{"formula": "Lu2O3 (lutetium oxide)", "sg": "Pnma, #62", "xc": "DFT-PBEsol", "maximum phonon frequency at Γ (simulation cell) [cm-1]": 613.9}
{"formula": "CaCd2As2 (calcium cadmium arsenide)", "sg": "P-3m1, #164", "xc": "DFT-HSE06", "theoretical smallest valence-to-conduction band gap at the same k-point [eV]": 0.994}